Formula & Symmetry & Case & Method & Remark & Result & experiment \\
\hline
beta-GaS & No. 194 & 2D sheet, 1 layer & rev-vdW-DF2 & - & computed smallest direct gap 2.614 eV & bulk GaS (hexagonal, P63/mmc): smallest direct gap 3.05 eV \\
Si4GeC3 & No. 215 & - & GGA-PBE & doubtful & density of states within about 0.4 eV of the Fermi level 0.106 states/eV per atom & - \\
TiN & No. 71 & - & GGA-PBEsol & - & lattice constant a 2.973 Å; lattice constant b 2.975 Å; lattice constant c 4.207 Å; density 5.523 g/cm³; mean distance to the nearest neighbour 2.103 Å; mean distance from Ti to its 6 nearest neighbours 2.103 Å & TiN (cubic (fcc), Fm-3m): density 5.4 g/cm³ \\
WMoN2 & No. 156 & - & GGA-PBEsol & - & elastic constant C33 677.0 GPa; elastic constant C44 50.42 GPa & - \\